Simulation summary

We ran r2SCAN+rVV10 on Ga2InNaCl8 in P-3, no. 147 and found that its ab-plane effective electron mass is 1.0 m_0 and its electron effective mass along [001] is 6.8 m_0.
When InSb (phase not stated) is measured, the electron mass is 0.0139 m_e (10 to 60 K, band edge) and the electron mass is 0.01359 m_e (4.6e+13 carriers per cm³, 4.2 K, zone centre). We ran r2SCAN+rVV10 on wurtzite indium monoantimonide in P6_3mc, no. 186 and found that its ab-plane effective electron mass is 0.018 m_0 and its electron effective mass along [001] is 0.022 m_0.
When MgMnSe2O8 in I-4m2, no. 119 is calculated with r2SCAN+U, the ab-plane effective electron mass is 0.53 m_0 and the electron effective mass along [001] is 0.35 m_0.
When Cd4SeS3 in R3m is calculated with r2SCAN+rVV10, the ab-plane effective electron mass is 0.14 m_0 and the electron effective mass along [001] is 0.15 m_0.
We ran r2SCAN+rVV10 on Pu3ScTl4S8 in R-3m, no. 166 and found that its ab-plane effective electron mass is 6.5 m_0.
We ran r2SCAN+U on Cu2FeO5B ludwigite and found that its effective electron mass at 15° to the ab-plane normal is 8.0 m_0 and its electron m* at 15° relative to the a axis is 38 m_0.
We ran r2SCAN+U on RbCrC2O6 in R-3, no. 148 and found that its ab-plane effective electron mass is 2.7 m_0.
When IrAlInO6 in P-31c, no. 163 is calculated with r²SCAN, the ab-plane effective electron mass is 3.3 m_0 and the electron effective mass along [001] is 3.3 m_0.
When NaHg2InBr4 in P1 is calculated with r2SCAN+rVV10, the me* (11° from [101]) is 0.71 m_0, the me* (11° from [10−1]) is 0.86 m_0 and the electron effective mass at 6° from the b axis is 4.6 m_0.
When AgRuBrCl6 in P1 is calculated with r2SCAN+rVV10, the me* at 22° from the (010) plane normal is 1.2 m_0, the electron m* at 11° relative to the a axis is 3.1 m_0 and the effective electron mass at 14° to the ab-plane normal is 7.5 m_0.
When LiNbO3-type FeScO3 in R3c is calculated with r2SCAN+U, the ab-plane effective electron mass is 10 m_0 and the electron effective mass along [001] is 10 m_0.
When CaGeF6 in P312, no. 149 is calculated with r²SCAN, the ab-plane effective electron mass is 0.71 m_0 and the electron effective mass along [001] is 0.65 m_0.
We ran r²SCAN on Ca2CdTeO6 in P21/c and found that its effective electron mass in the b direction is 0.41 m_0, its me* (27° from [101]) is 0.45 m_0 and its me* (9° from [10−1]) is 0.48 m_0.
We ran r²SCAN on jarandolite CaB3O7H3 and found that its me* (9° from [101]) is 0.53 m_0, its effective electron mass in the b direction is 0.61 m_0 and its me* (17° from [10−1]) is 0.77 m_0.
We ran r2SCAN+U on CrRb2CsF6 in P-1, no. 2 and found that its me* (2° from [1−1−1]) is 4.8 m_0, its me* (19° from [01−1]) is 8.1 m_0 and its electron m* at 18° relative to the a axis is 11 m_0.
We ran r²SCAN on VYN2 in P6_3/mmc, no. 194 and found that its ab-plane effective electron mass is 1.4 m_0 and its electron effective mass along [001] is 5.0 m_0.